Calculated properties

According to r2SCAN, Zn2AlO2N (space group Cmc21) has a calculated density of 5.02 g/cm3, a signed distance to the hull of all other phases (positive above) of 35 meV atom⁻¹ and an atomization energy per atom of 4.50 eV atom⁻¹.